Formula  Space group  System  Functional  Remark  Result
SrSnO$_3$ with the perovskite structure  -  Pnma phase, (001) film biaxially strained by 0%, pseudocubic setting with a ≤ b  DFT-PBEsol  the same calculation in r2SCAN+rVV10 missed its lab check; r2SCAN+rVV10 missed a lab check of how strain shifts anatase's soft mode  soft-mode fraction of the ionic dielectric tensor component ε$_{ion}$,aa 0.22; fractional soft-mode contribution to ε$_{ion}$ along c 0.22
amorphous ternary oxide containing indium and zinc in a mole ratio of 5 to 1  -  Zn atom (bonded to 5 O; 3.37 Å from the defect) at an O vacancy holding one H (charge -1; as H on metal; the missing O was bonded to 4 In; nearest metals In at 1.7 Å, In at 2.4 Å, In at 2.4 Å, In at 2.8 Å and Zn at 3.4 Å)  DFT-r2SCAN  such values missed their lab check; a learned potential made the glass; metals trap two of the electrons, and in HSE06 such forms are almost never as stable as charge +1  ⁶⁷Zn C_Q -28.5 MHz; η$_Q$ 0.76
CpZrCl3(ads) + Al(CH$_3$)$_2$Cl(ads) → CpZrCl2(ads) + Al(CH$_3$)$_2$Cl$_2$(ads) on Al-terminated D0_23 ZrAl$_3$(110)  -  -  r²SCAN+rVV10//rev-vdW-DF2  this method puts whole depositions too far uphill  Δ$_r$E for separately adsorbed species -0.04 eV
a-InGaZnO$_4$ (6.9 OH/nm²)  -  band of the antisymmetric Si-Cl stretch of Cl bonded to Si (3 modes per cell) at the reacting site before the step O-H* + O-Si(SiCl3)Cl2* → (O)2Si(SiCl3)Cl* + HCl (earlier: Si2Cl6 binds at O-H and loses Cl as HCl; SiCl3 = trichlorosilyl), 1.2 nm² surface cell  rev-vdW-DF2  such values missed their lab check in r2SCAN+rVV10; one small patch, and a learned potential made the glass  intensity-weighted mean harmonic frequency 549 cm^-1
(V_O + F) near the interface of amorphous SiO$_2$ with overlying orthorhombic Hf$_{0.5}$Zr$_{0.5}$O$_2$(100)  -  in orthorhombic Hf$_{0.5}$Zr$_{0.5}$O$_2$, 3.0 Å from interface 1  HISS  one site in one model; shallow levels aren't counted  stable charge across the gap of orthorhombic Hf0.5Zr0.5O2 1 e
hexagonal lanthanum(III) oxide  P$\bar{3}$m1  (Zr$_{\mathrm{La}}$ + F$_{\mathrm{O}}$) complex, charge +1, spin 1/2, on the O site with 6 La at a mean 2.73 Å, about C1 symmetry, nucleus: Zr with 5 O at 2.06 to 2.16 Å, part of the defect and with the most spin  DD-PBE0 on HSE06 geometries  hardly checked against measurements for such a metal; much of the isotropic part may be the PAW potential's error; the isotropic part is numerically unsure by about 3 MHz; the orbital term is left out, and may be large; the isotropic part lacks core polarization  ⁹¹Zr Fermi contact term A$_{iso}$ -50.8 MHz
amorphous In-Ga-Zn-O (In:Ga:Zn = 10:1:1)  -  O atom (bonded to 2 In and 1 Zn; to 3 In and 1 Zn without the defect; 3.50 Å from the defect) at an O vacancy (charge +2; the missing O was bonded to 2 In and 2 Zn; nearest metals Zn at 2.2 Å, In at 2.3 Å, In at 2.5 Å, Zn at 2.5 Å and In at 3.4 Å)  DFT-r2SCAN  such values missed their lab check; a learned potential made the glass  nuclear quadrupole coupling constant C_Q of ¹⁷O 4.04 MHz; η$_Q$ 0.10
α-cristobalite SiO$_2$(101) slab bearing 4.9 single silanols (≡Si-OH) per square nanometer of surface  -  band of the C-H stretch of CH bonded to two C and Ru (5 modes per cell) at the reacting site before the step O-Ru(C5H5)* + H2O → O-Ru(OH)* + CpH (earlier: RuCp2 binds at O-H and loses Cp as CpH), 1.6 nm² surface cell  DFT-PBEsol  such values missed their lab check in r2SCAN+rVV10  intensity-weighted mean harmonic frequency 3128 cm^-1
loss of H⁺ from the neutral complex [Sn(C$_2$H$_4$NO$_2$)(OH)$_3$(H$_2$O)] to give [Sn(C$_2$H$_4$NO$_2$)(OH)$_4$]⁻ in water  -  ligand, in any protonation state: glycinate  r²SCAN-D4/SMD//B3LYP-D4 with 12 explicit outer waters  the same calculation in ωB97M-V/SMD missed its lab check; the method's mean absolute error on like measurements is 2.6 log units  negative base-10 logarithm of the acid dissociation constant at 25 °C 3.4
Si$_3$H$_8$/Si-terminated NbSi$_2$(10$\bar{1}$2) with an F precoverage of 16.3 nm⁻²  -  supercell area of 1.53 nm²  RPBE//rev-vdW-DF2  the same calculation in rev-vdW-DF2 missed its lab check on clean surfaces; the surface itself rearranges; the layer rearranges into a lower form than its reference; it may split as it lands; the layer has a lower arrangement that the search missed; may include a further rebuilding of the surface  energy of adsorption (negative = exothermic) 0.47 eV
gaseous FeC8H28N2Si4 in the saturated vapor over solid Fe2(C4H14NSi2)4 (C4H14NSi2 has SMILES C[SiH](C)[N-][SiH](C)C)  -  molecular crystal, space group P-1, 1 formula unit per primitive cell  rev-vdW-DF2  this method missed its lab check on differences between like compounds; melting and decomposition are ignored; this method overstates metal-organics' vapor pressures, on average over tenfold; the crystal's bond lengths may be wrong, to judge by measurements; this functional's sublimation energies depend on the pseudopotentials  vapour-phase mole fraction at the temperature where the vapour pressure reaches 1 Torr 0.34
gaseous ZrS  -  name: zirconium monosulfide  G0W0@ωB97X-D3(BJ)//ωB97X-D3(BJ)  not checked against measurements; a ground state's spin is unsure; spin-contaminated  vertical ionization energy from occupied level 1 (counted from the HOMO, degenerate levels as one) 7.0 eV; vertical ionization energy from occupied level 2 (counted from the HOMO, degenerate levels as one) 9.4 eV; vertical ionization energy from occupied level 3 (counted from the HOMO, degenerate levels as one) 9.9 eV; vertical ionization energy from occupied level 4 (counted from the HOMO, degenerate levels as one) 19.2 eV; vertical ionization energy from occupied level 5 (counted from the HOMO, degenerate levels as one) 37.2 eV
4H-SiC  P63mc  Sc on Si's site next to interstitial O, 4H polytype, charge +1, C1 but nearly Cs symmetry, local vibrational mode: the highest of 2, mainly a stretch of C-O  DFT-r2SCAN  the ground state's spin is unsure  Δω$_{harm}$ (¹⁶O → ¹⁸O at the defect O) -28.9 cm^-1; ¹²C→¹³C isotope shift of the harmonic frequency for one C atom 1.37 Å from the defect's O -25.1 cm^-1
HfZrO4  Pc  F on O's site next to Sc on Hf's site, an ordered alloy, in its lowest form at each charge  HSEsol  not checked against measurements  lowest principal value of the force dipole tensor at defect charge q = 0 (positive when it dilates the crystal) -2.3 eV; intermediate eigenvalue of the elastic dipole tensor in charge state 0 (positive for lattice expansion) 0.9 eV; maximum eigenvalue of the elastic dipole tensor P$_{ij}$ for q = 0 (positive = expansive) 2.3 eV
amorphous In-Zn oxide (In:Zn = 1:3)  -  O atom (bonded to 2 In and 2 Zn at 1.98 to 2.23 Å), defect-free, quenched sample 7  HSE06 on r²SCAN geometries  such values missed their lab check; a learned potential made the glass  nuclear quadrupole coupling constant C_Q of ¹⁷O 2.04 MHz
near-interface V_O at Si(001)/SiO$_2$, interface model 3  -  distance to interface 1 = 0.4 Å, in a-SiO$_2$, Si coordination number 2  DFT-HSE06  one site in one model; one charge is only metastable; this method missed its lab check; includes rebonding  mass-weighted displacement ΔQ between charge states +2 and 0 10.6 amu^½ Å
single platinum adatom at an A-type step, with its square microfacet, on Pd(111)  -  -  transition-state theory on PBEsol  the same calculation in r2SCAN+rVV10 missed its lab check on barriers; the adatom is metastable, as it's lower once it enters or rearranges the surface; the prefactor is assumed, and may be tenfold off  step-edge exchange rate per path for adatom descent at 25 °C 1.2e+08 s⁻¹; step-edge exchange rate per path for adatom descent at 100 °C 8.4e+08 s⁻¹; step-edge exchange rate per path for adatom descent at 250 °C 7.5e+09 s⁻¹; step-edge exchange rate per path for adatom descent at 400 °C 2.5e+10 s⁻¹
amorphous ternary oxide containing indium and gallium in a mole ratio of 1 to 5  -  O atom (bonded to 3 Ga; 3.47 Å from the defect) at an O vacancy (charge +2; the missing O was bonded to 3 Ga; nearest metals Ga at 1.9 Å, Ga at 1.9 Å, Ga at 2.0 Å, Ga at 3.5 Å and Ga at 3.6 Å)  LAK on r²SCAN geometries  such values missed their lab check; a learned potential made the glass  nuclear quadrupole coupling constant C_Q of ¹⁷O 5.34 MHz
TiN(001)/a-SiO$_2$/TiN(001) stack with 1.7 extra O atoms per nm²  -  O atom (bonded to 2 Si at 1.64 to 1.75 Å and 1 Ti at 2.18 Å; 3.3 Å from the defect's centre; 2.1 Å into the amorphous SiO2 from the electrode's outer plane) at F on O's site (2.0 Å into the amorphous SiO2 from the electrode's outer plane) in a stack  r²SCAN ΔSCF  atoms' shifts narrowly missed their lab check; one small model of the interface  ΔE$_B$(O 1s) relative to the same atom in the defect-free system -0.81 eV
CH$_3$OH* dissociation into CH$_3$* and OH* on Ru(0001) with 2.9 preadsorbed CH$_2$CHCH$_2$ per nm²  -  supercell area of 1.02 nm²  r²SCAN+rVV10//rev-vdW-DF2  the same calculation in rev-vdW-DF2 missed its lab check on clean surfaces' barriers; the program warned about an electronic state; a lower path, on which other bonds change too, may exist  activation energy from the adsorbed reactant 1.55 eV; reverse E$_a$ relative to isolated adsorbed products 2.76 eV; transition-state energy relative to the gas-phase reactant 0.91 eV
Si(100)-(2×1), with one I on each dimer atom  -  etch step (*Si)2(*SiI)SiI + Br(g) → (*Si)2SiIBr + *SiI• (Br• breaking the Si-Si dimer bond), 1.18 nm² cell  HSE06-D3(BJ)//r²SCAN+rVV10  not checked against measurements; includes the strain of a crowded layer; other bonds change too; without the halogen atom's spin-orbit coupling  E$_{rxn}$ at the lowest-energy site found, separated reactants → product 0.00 eV
wet-etch step in which aqueous HF$_2$⁻ and NH$_4$⁺ together break the Hf-O bond of the HfO$_2$ model Hf(OH)$_3$-OHf(OH)$_3$  -  1 M pre-complexed etchant, +3 explicit H2O, new metal-ligand bond forms first  LC-ωPBE-D3(BJ)/SMD//B3LYP-D4  this method missed its lab check; the metal has fewer neighbors than in many solids, so may react far more easily than its film; the metal may hold too few waters; ωB97M-V's barriers on metals are below measured ones; forms with a further bridge, which can be much lower, were left out  Gibbs free energy barrier at 25 °C (largest rise from the reactants or any preceding minimum) 52.1 kJ mol⁻¹; log10 of the Eyring rate constant per bond (s⁻¹) at 25 °C and 1 M preassociated etchant 3.7
H$_3$O⁺-assisted cleavage of the Si–O bond by H$_3$PO$_4$ in water for the SiF$_3$-OSi(OH)$_3$ cluster model of SiO$_2$  -  3 more waters included explicitly, 1 mol dm⁻³ etchant with its components already associated, proceeds associatively  PBE0-D3(BJ)/SMD//B3LYP-D4  this method missed its lab check  G$_{rel}$ of the product complex (25 °C, reference: infinitely separated reactants) 31.5 kJ mol⁻¹
rutile (titania)  -  Mn$_{\mathrm{Ti}}$ defect, charge +1, spin 2, about C1 symmetry, nucleus: Ti with 6 O at 1.91 to 2.07 Å, 2.92 Å from the atom with the most spin, mean of 2 alike  PBEsol on HSE06 geometries  not checked against measurements; a lower, rearranged state exists  ⁴⁷Ti quadrupolar coupling constant -19.7 MHz
amorphous ternary oxide containing indium and gallium in a mole ratio of 2 to 1  -  O atom (bonded to 4 In; 2.72 Å from the defect) at an O vacancy holding one H (charge +1; as H on metal; the missing O was bonded to 4 In; nearest metals In at 2.2 Å, In at 2.2 Å, In at 2.5 Å, In at 2.6 Å and Ga at 3.6 Å)  DFT-r2SCAN  not checked against measurements; a learned potential made the glass; without the cell's charged background, about 0.2 eV higher per unit of positive charge; with the core hole its sign may differ  initial-state oxygen 1s core-electron binding energy minus its mean value in the film without defects 0.39 eV; initial-state O 1s core-level binding energy shift relative to the same atom in the defect-free structure -0.02 eV
wurtzite gallium(III) nitride  P6$_3$mc  (V$_{\mathrm{N}}$ + Mg$_{\mathrm{Ga}}$) complex, total spin moment of 0 μB in the +2 charge state and 1 μB in the +1 charge state  DD-r²SCAN + one-dimensional multiphonon theory with HSE06 coupling  one charge is never the lowest (negative U); other routes probably dominate; such values missed their lab check badly, and real capture can be far faster  direct multiphonon electron capture cross-section at 300 K, charge state +2 2.8e-20 cm²
PtSSe/SnS$_2$ van der Waals bilayer in AbC CbA stacking, upper PtSSe layer with S facing SnS$_2$, Se facing vacuum and Pt in between  -  bottom-up stacking notation, uppercase anions, strained into a commensurate 1×1 cell  DFT (LDA)  not checked against measurements  relative energy ΔE (reference: AbC AcB stacking) 79.30 meV per unit cell; d$_{int}$ (distance between the layers' facing atomic planes) 3.528 Å; ΔV (top vacuum − bottom vacuum) 624.3 mV
the reaction CH3NC(CH3)NCH2* → CH3NC(CH3)NCH* + H* on Al/Ru-terminated RuAl(110)  -  -  harmonic transition-state theory on optB88-vdW//rev-vdW-DF2  the same calculation in rev-vdW-DF2 missed its lab check on barriers  log10(k$_f$/s⁻¹) at 200 °C 12.7; log10(k$_f$/s⁻¹) at 300 °C 12.8; log10(k$_f$/s⁻¹) at 400 °C 12.9; log10 k$_b$ (s⁻¹ per site, unit coverages) at 300 °C 7.6; log₁₀ of the surface reaction probability per collision from the gas phase at 300 °C 0.0
rocksalt MgO with 2 Ti_Mg and 4 Li_Mg per 16 f.u.  -  lowest-energy arrangement found, stress-free, space group C2/m, pseudocubic axes with a ≤ b ≤ c, single domain at 0 K, clamped strain  DFT-PBEsol  the same calculation in r2SCAN+rVV10 missed its lab check; r2SCAN+rVV10 misses the rise in permittivity seen in real (Be,Mg)O films  smallest principal static dielectric constant ε$_s$,min 14.7; intermediate principal value of the static permittivity tensor 14.8; static relative permittivity ε$_r$ (maximum principal value) 17.6
uncovered (111) face of iridium  -  band of the symmetric Ir-C stretch of C bonded to three Ir and O (mixed with the skeletal bend at Ir bonded to C and 9 Ir; skeletal bend at Ir bonded to C, Co and 9 Ir; one mode per cell) at the reacting site after the step CoCp(CO)2 → Co(C5H5)(CO)* + CO*, 1.0 nm² surface cell  r²SCAN+rVV10  not checked against measurements; the product may have lower forms  IR intensity per cell with the field normal to the surface 0.1 km/mol
corundum (aluminium oxide)  -  (Si$_{\mathrm{Al}}$ + Si$_{\mathrm{Al}}$) complex, charge -1, spin 1/2, about C3 symmetry, nucleus: O with 4 Al at 1.85 to 1.98 Å, 4.11 Å from the atom with the most spin, mean of 3 alike  DFT-HSE06  this charge is never the stable one  isotropic ¹⁷O HFCC -3.40 MHz; axial component of the ¹⁷O hyperfine tensor, (A∥ − A$_{iso}$)/2 -0.41 MHz; C$_Q$(¹⁷O) 2.25 MHz; quadrupolar asymmetry parameter η$_Q$ 0.75; local spin population from Voronoi analysis 0.002 electrons; local p-channel spin population (PAW-sphere projection) 0.001 electrons
clean Au(111) single-crystal surface  -  ordered monolayer of the carboxylic acid C13H10O2 (R-COOH → RCOO* + ½ H2, R = biphenyl-4-yl), surface density 3.92 molecules per nm², 2 in each cell  r²SCAN+rVV10 on rev-vdW-DF2 geometries  this kind of calculation missed its lab check; such changes were mostly too negative; without the herringbone reconstruction  ΔΦ -1.01 eV